With MACE-MPA-0+D3(BJ) (machine-learned potential), we obtain for Nb$_{2}$CaSr$_{3}$O$_{9}$ in P$\bar{3}$m1, No. 164 a lowest zone-center optical phonon frequency (negative if imaginary) of -168.5 cm^-1. With GFN1-xTB (tight binding), we obtain for PtTiSe$_{4}$ in P$\bar{3}$m1, No. 164 a lowest zone-center optical phonon frequency (negative if imaginary) of -78.71 cm^-1. Calculations on GaIn$_{3}$P$_{4}$ in P$\bar{4}$3m, No. 215 (-1% [110] uniaxial strain) with MACE-MPA-0+D3(BJ) (machine-learned potential) yield a lowest zone-center optical phonon frequency (negative if imaginary) of 64.71 cm^-1. Calculations on WMoO6 in P4212 with MACE-MPA-0 (machine-learned potential) yield a lowest zone-center optical phonon frequency (negative if imaginary) of -186.6 cm^-1. With PBE, we obtain for PdPt$_{2}$Ti in P4mm, No. 99 a lowest zone-center optical phonon frequency (negative if imaginary) of 65.25 cm^-1. With SevenNet-l3i5 (machine-learned potential), we obtain for NbV3O8 in Cmmm a lowest zone-center optical phonon frequency (negative if imaginary) of -73.41 cm^-1. Calculations on AlInSb$_{2}$ in P3m1, No. 156 with LDA yield a lowest zone-center optical phonon frequency (negative if imaginary) of 37.38 cm^-1. With LDA, we obtain for rutile HfO2 in P42/mnm a lowest zone-center optical phonon frequency (negative if imaginary) of 97.69 cm^-1, a mean high-frequency relative permittivity of 4.756, an isotropically averaged refractive index n(λ → ∞) of 2.181 and a double refraction (n$_{e}$ − n$_{o}$) of 0.134. When HfO2 (phase not stated) is measured, the electronic permittivity is 4 (from refractive index squared) and the refractive index is 1.95 (infrared). With PBEsol, we obtain for GeSi$_{3}$ in P2/m, No. 10 a lowest zone-center optical phonon frequency (negative if imaginary) of 69.18 cm^-1. With PBEsol, we obtain for Al2Ni in P-3m1 a lowest zone-center optical phonon frequency (negative if imaginary) of 170.1 cm^-1. Calculations on Bi$_{4}$Sb in I4/mmm, No. 139 with PET-OMAD-S (machine-learned potential) yield a lowest zone-center optical phonon frequency (negative if imaginary) of 35.44 cm^-1. With PBE+D3(BJ), we obtain for BiMgLi$_{2}$ in P4/mmm, No. 123 a lowest zone-center optical phonon frequency (negative if imaginary) of 123.0 cm^-1. With GFN1-xTB (tight binding), we obtain for a sheet of WMoS2Se2 (+1.6% uniaxial strain along a shortest lattice vector) a lowest zone-center optical phonon frequency (negative if imaginary) of 96.18 cm^-1. Calculations on L12 Cu$_{3}$Pd in Pm$\bar{3}$m, No. 221 (biaxially strained by +2% in the (111) plane, cell otherwise fixed) with PET-OMAD-S (machine-learned potential) yield a lowest zone-center optical phonon frequency (negative if imaginary) of 126.4 cm^-1. Calculations on magnesium silicon nitride in R3m, No. 160 (-1.5% (0001) biaxial strain) with PBE yield a lowest zone-center optical phonon frequency (negative if imaginary) of 197.7 cm^-1 and a mean high-frequency relative permittivity of 4.749. Calculations on InScNAs in P3m1 with PBE yield a lowest zone-center optical phonon frequency (negative if imaginary) of 83.05 cm^-1.